Compound  Symmetry  System  Method  Remark  Result
gaseous Ni(Me-amd)(HCOO)  -  Me-amd: N,N'-dimethylacetamidinate  PBE0-D3(BJ)//ωB97X-D3(BJ)  spin-contaminated  singlet–triplet energy difference (triplet minus singlet) 2.0 kJ mol⁻¹
amorphous In-Ga-O with In:Ga = 1:5  -  O atom (bonded to 1 In and 2 Ga at 1.81 to 2.08 Å), sample 8, generated by quenching, no defect introduced  r2SCAN with semicore states  such values missed their lab check; a learned potential made the glass  electric quadrupole coupling constant C_Q of the O-17 nucleus 6.10 MHz
Ta2O5 with an amorphous structure  -  reaction Ta-O + H2S → Ta-SH + H-O of one molecule with one Ta-O bond, for cleavage of one 1.84 Å bond selected for a low transition-state energy, where the attacked Ta has 6 O neighbors and the departing O has 2 Ta neighbors, with an Ta–O–Ta angle of 141°  r2SCAN on r2SCAN+rVV10 geometries  barely checked against measurements; a learned potential made the glass; other bonds change too; probably about 0.2 eV too low, to judge by coupled cluster on molecules; the search is unsure in glasses with a metal; the attacked bond doesn't fully break; a higher saddle may lie on the way  ΔE‡ (relative to the separated gas molecule and glass) 1.21 eV
single Pt adatom at a close-packed step on vicinal Nb(110)  -  -  GGA-PBEsol  the same calculation in r2SCAN+rVV10 missed its lab check on barriers  terrace hopping barrier, upper terrace 0.561 eV; Ed for hopping along the lower side of the step edge 0.556 eV; E_hop for descent over the step (from the upper edge) 1.098 eV; saddle-point energy for hopping down the step relative to the terrace-diffusion saddle point 0.674 eV; step-descent barrier by exchange, from the upper step edge 0.592 eV; additional step-edge barrier for exchange descent, taken as descent saddle energy minus terrace saddle energy 0.168 eV
SiBrI2(ads) → SiI2(ads) + Br(ads) on Si-terminated Mo5Si3(110)  -  -  r2SCAN+rVV10//rev-vdW-DF2  the same calculation in rev-vdW-DF2 missed its lab check; further bonds break past the saddle  forward activation barrier from the adsorbed reactant 0.16 eV
TiN(111)/orthorhombic Hf0.5Zr0.5O2/TiN(111) stack  -  Zr atom (bonded to 5 O at 2.17 to 2.34 Å; bonded to the added O; 2.5 Å into the orthorhombic Hf0.5Zr0.5O2 from the electrode's outer plane that the polarization points towards) at interstitial O (1.4 Å outside the electrode's outer plane that the polarization points towards) in a stack  r²SCAN  one small model of the interface; the stack's own moments are left out  Bader partial charge q of zirconium (ground state) 1.50 e; occupancy gain of the atom carrying the core hole (states within about ±1 eV of EF) 0.63
amorphous In-Ga-O with In:Ga = 2:1  -  12 O atoms (those within 4 Å of the defect) at an O vacancy (charge +2; the missing O was bonded to 2 In and 1 Ga; nearest metals In at 2.0 Å, In at 2.1 Å, Ga at 2.4 Å, In at 2.9 Å and Ga at 3.4 Å)  r²SCAN  not checked against measurements; a learned potential made the glass; includes a lasting rearrangement of the glass; without the cell's charged background, about 0.2 eV higher per unit of positive charge  average initial-state O 1s core-level binding energy shift relative to the same atoms in the defect-free structure 0.00 eV
reaction Rh(EtCp)(cod)* → Rh(cyclo[C(CHCH3)CHCHCHCH])(cod)* + H* on Rh(100)  -  cod: 1,5-cyclooctadiene  harmonic transition-state theory on optB88-vdW//rev-vdW-DF2  the same calculation in rev-vdW-DF2 missed its lab check on barriers; an adsorbate's ring lies on the surface, and has nearly left its metal  log10 of the site-normalized backward rate constant in s⁻¹ at unit coverages, 300 °C -6.3
α-Al2O3  R-3c  La on Al's site next to Y on Al's site, charge +1, spin 1/2, about C1 symmetry, nucleus: Al with 6 O at 1.84 to 1.97 Å, 1.87 Å from the atom with the most spin  DD-PBE0 on HSE06 geometries  the isotropic part lacks core polarization  isotropic component of the aluminum-27 hyperfine interaction -11.3 MHz; axial part b of the aluminum-27 hyperfine interaction (A∥ = A_iso + 2b) 0.70 MHz
silicon  Fd-3m, #227  Cd on Si's site at the Frank partial of interstitial type, Burgers vector 1/3⟨111⟩, line along ⟨110⟩, fault plane (111), core structure: 5/7 ring, with every atom fourfold, one defect per 15.4 Å of line  HSE06 on r2SCAN geometries  the same calculation in r2SCAN missed its lab check  binding energy to the dislocation (positive = attractive) at a Fermi level 0.19 eV above the VBM 2.60 eV; binding energy to the dislocation (positive = attractive) at a Fermi level 0.8 eV above the VBM 2.28 eV
Zn-substituted BeO in the zinc blende structure, with a Zn cation site fraction of 16.7%  -  σ = 0, single SQS configuration, Be40Zn8O48  GGA-PBEsol  the same calculation in HSE06 missed its lab check  calculated band-gap energy (counting any defect levels) 4.47 eV
gallium nitride  -  Ca–S defect pair (Ca_Ga–S_N), charge +1, spin 1/2, about Cs symmetry, nucleus: N with 3 Ga at 1.95 to 2.02 Å and 1 Ca at 2.22 Å, with the most spin  HSE  -  site-projected net spin of p character (PAW sphere) 0.506 electrons
reaction 3 NiSi(s) + Ni(PF3)4(g) → 2/3 Ni5P4(s) + 2/3 NiP2(s) + 3 SiF4(g)  -  -  optB88-vdW//rev-vdW-DF2  this method missed its lab check, putting depositions too far uphill  ΔrG at 200 °C, pi = 1 bar for every gas -10.51 eV; ΔrG at 300 °C, pi = 1 bar for every gas -10.76 eV; ΔrG at 400 °C, pi = 1 bar for every gas -10.99 eV
Σ5 (310)[001] symmetric tilt CSL boundary in L1₂ Al3Sc with Sc substituted by Ni  -  1 solute atom per 1.06 nm²  r²SCAN  not checked against measurements  ΔW_sep per solute atom (Rice-Wang), as-cleaved solute site, negative for embrittlement 0.84 eV; work of separation with solute minus that without, per area (solute not moved to another surface site after cleavage) 0.13 J/m^2; as-cleaved fracture-surface segregation energy relative to substitutional solute in bulk Al3Sc (negative = attractive) -0.38 eV
amorphous Ga-Zn-O with Ga:Zn = 1:1  -  O atom (bonded to 2 Ga and 1 Zn at 1.79 to 2.01 Å), sample 5, generated by quenching, no defect introduced  r2SCAN with semicore states  such values missed their lab check; a learned potential made the glass  electric quadrupole coupling constant C_Q of the O-17 nucleus 4.61 MHz
Ti(NMe2)4 adsorbed on bare hexagonal La2O3(0001)  -  coverage 0.83 × 10¹⁴ cm⁻², molecular state  r2SCAN+rVV10  not checked against measurements  ΔE_ads (negative means binding) -2.05 eV
gas-phase reaction MoH2Cp2 + cyclo[CH2SiH2CH2SiH2] → MoH(CH2SiH2CH2SiH3)Cp2  -  second reactant: a molecular model of a carbosilane ring of two Si; surface modeled: a low-k organosilicate  ωB97M-V//ωB97X-D3(BJ)  not checked against measurements  activation enthalpy at 298 K relative to the separated reactants on the singlet surface 245.9 kJ mol⁻¹
monoclinic (P21/c) HfO2 with Gd on 12.5% of the cation sites, Si on 6.25% of the cation sites and compensating vacancies on 3.12% of the O sites  -  stress-free, one quasi-random Hf26Gd4Si2O62 cell  HSE06 on r2SCAN+rVV10 geometries  not checked against measurements; 4f levels left out  calculated band-gap energy (counting any defect levels) 5.29 eV
amorphous In-Ga-Zn-O (In:Ga:Zn = 4:1:1)  -  O atom (bonded to 3 In and 1 Zn; 3.66 Å from the defect) at an O vacancy (charge 0; the missing O was bonded to 4 In; nearest metals In at 1.8 Å, In at 2.1 Å, In at 2.2 Å, In at 2.8 Å and In at 3.5 Å)  r²SCAN  such values missed their lab check; a learned potential made the glass; includes a lasting rearrangement of the glass  electric quadrupole coupling constant C_Q of the O-17 nucleus -3.62 MHz; EFG asymmetry parameter η 0.78
anatase titanium dioxide  -  substitutional Mg on the Ti site (Mg_Ti), net magnetization 2 μB (q = +2), 1 μB (q = +1)  HSE  the same atoms are lower as another defect; such energies were too low in their lab check  vertical transition energy for radiative electron capture, initial charge state +2 1.65 eV
β-Si3N4(0001) covered with NH2 (6.0 nm⁻²) and NH (6.0 nm⁻²)  -  band of the antisymmetric N-H stretch of NH2 bonded to Hf (3 modes per cell) at the reacting site before the step N-H* + N-Hf(NH2)3* → (N)2Hf(NH2)2* + NH3 (earlier: HfCl4 binds at N-H and loses Cl as HCl, then NH3 replaces the grafted group's Cl with NH2, releasing HCl (three times)), in-plane cell area of 1.5 nm²  GGA-PBEsol  -  bond length averaged over the stretching bonds 1.023 Å
amorphous Ta75Si25 with one Ta atom replaced by Ga  -  avg. over sites  PBEsol on r2SCAN geometries  not checked against measurements; a learned potential made the glass; some hops end in hardly any well; only 2 sites gave a value; sites were chosen for an easy hop of the host's atom  migration barrier into a neighboring Ta vacancy 0.44 eV; relative activation energy for vacancy hopping vs Ta (barrier difference less binding) 0.17 eV
CH2NH2(ads) → CH2NH(ads) + H(ads) on Al-terminated Ni2Al3(10-11)  -  -  rev-vdW-DF2  this method missed its lab check  forward activation barrier from the adsorbed reactant 1.04 eV
splitting of CHC(C)O* into CCO* + CH* on the mixed aluminum/ruthenium-terminated RuAl(110) surface  -  -  r2SCAN+rVV10//rev-vdW-DF2  not checked against measurements; the slab's lower magnetic state isn't used  ΔE of reaction with adsorbates at infinite separation -0.82 eV
a 2-atom Mn cluster on bare C54-TiSi2(001)  -  lowest form found, unreacted with the surface  RPBE  the same calculation in r2SCAN+rVV10 missed its lab check; rests on an intact structure that is metastable against reacting with the surface; the thin slab distorts; the surface is metastable, as it has a lower form  Eb = [n E_adatom/slab − E_cluster/slab − (n − 1) E_slab]/n 0.38 eV; detachment energy of one atom to an isolated adatom 0.76 eV; cohesive energy per atom of the adsorbed cluster, including its bonding to the surface, vs. free atoms (positive = bound) 2.54 eV
tantalum carbide  Fm-3m, #225  K diffusion by exchange with a vacancy, Ta-site substitutional–vacancy pair, vacancy also on the Ta site  PBEsol on r2SCAN geometries  not checked against measurements; activation energies built on it missed their lab check  barrier to long-range 3D migration 5.54 eV; peak energy of the highest impurity–vacancy exchange step, measured from the most strongly bound impurity–vacancy pair 3.10 eV
dried amorphous SiO2, with strained, exposed Si and 1.4 free OH per nm²  -  reaction O-H* + WF6 → O-WF5* + HF (first ligand exchange), 1.45 nm² cell  HSE06-D3(BJ)//r2SCAN+rVV10 with a ωB97M-V cluster correction  r2SCAN+rVV10 missed its lab check on barriers; one patch of a glass that a learned potential made  ΔE‡ relative to separated reactants 0.33 eV; reverse activation barrier Ea,r with respect to the adsorbed products 1.12 eV
MoOCl4* on Mo3Si(110) (Si-terminated) with 7.4 Cl per nm² pre-adsorbed  -  in-plane cell area 1.35 nm²  rev-vdW-DF2  the layer rearranges into a higher form than its reference, and a lower one may exist  q_Bader(ads) -0.61 e; adsorption-induced work function shift Δφ 0.47 eV; top harmonic vibrational frequency of the adsorbed species 1018 cm-1
Mn substituting for Al at the coincidence interface of Al3Sc(111) with Ti-terminated TiN(111)  -  A = 0.87 nm² per solute, coincidence lattice of 1:4 surface meshes, azimuthal rotation 0°, TiN strained by -3.4% and -3.4%  RPBE  the same calculation in r2SCAN missed its lab check; an idealized interface, with no sites tried inside the TiN; the conductor would break within itself first  Rice-Wang change in cleavage work per impurity atom (negative when embrittling), impurity left on the Al3Sc side of the cleaved interface 0.15 eV
interstitial H near the SiO2/Si(111) interface  -  site in a-SiO2 at 5.2 Å from interface no. 1, coordinated by 1 H in the +1 state and by 1 H in the -1 state  HSE  one site in one model; its rebonding leaves an atom further out short of a bond; the defect moves or rebonds away from this site; this method missed its lab check  a_iso (29Si, atom with the most spin, q = 0) -261.9 MHz
4H-silicon carbide  -  S–S defect pair (S_C–S_C), 4H polytype, charge +1, spin 1/2, on the hexagonal site of C and the quasi-cubic site of C, about Cs symmetry, nucleus: S with 4 Si at 2.12 to 2.29 Å, part of the defect, 2.29 Å from the atom with the most spin  PBEsol on HSE06 geometries  the isotropic part lacks core polarization  ³³S Fermi contact hyperfine coupling 46.4 MHz; uniaxial hyperfine constant (A∥ − a)/2 of sulfur-33 1.03 MHz
bilayer of PtSSe (S-Pt-Se from the bottom) with its upper layer shifted 5/12 of the cell's long diagonal from AbC CaB stacking  -  site labels read bottom to top with capitals for anions, AbC AbC stacking at 1/3  r2SCAN+rVV10  not checked against measurements  ΔE relative to AbC AbC stacking 19.03 meV per unit cell; vertical distance between the nearest atomic planes of adjacent layers 2.974 Å; electrostatic potential offset between vacuum plateaus (top minus bottom) 1242.9 mV